DFT results

formula; symmetry; method; S-wave velocity of the polycrystalline material [km/s]; elastic Debye temperature θD [K]
Cs₂Sn₂Te₅S; No. 1; PBEsol; 1.039; 101.6
Sr₄MgCdP₂As₂; No. 6; PBEsol; 2.091; 231.1
Ti₂Co₃Al; No. 123; PBEsol; 3.451; 497.4
Mg₄GeSe₂S₃; No. 8; PET-OMAD-S (machine-learned potential); 3.468; 429.5
C₂GeSi₇; No. 44; PBEsol; 4.819; 632.5
Zr₄SnGe; No. 74; PET-OMat-S (machine-learned potential); 2.311; 276.9
Cd₄As₃P₅; No. 3; r²SCAN; 2.314; 267.8
HfZr₂N₄; No. 8; SevenNet-l3i5 (machine-learned potential); 3.623; 501.5
In₂SnTe₄S; No. 1; PBEsol; 1.286; 129.5
GeSi5; Imm2; r²SCAN; 4.845; 582.4
Hf6CuAg5; Cmm2; PET-MAD-S 1.6 (machine-learned potential); 2.006; 251.0
La2Cu4Zn3Hg; C222; r²SCAN; 1.328; 168.6
Ga2BiSb; P-4m2; PET-OMAD-S (machine-learned potential); 1.800; 192.3
BaCl₄; No. 2; PBEsol; 1.554; 170.9
Co₄Ga₃Ge; No. 123; PBEsol; 2.573; 381.0
SrCaMgP₂; No. 36; PBEsol; 3.300; 376.2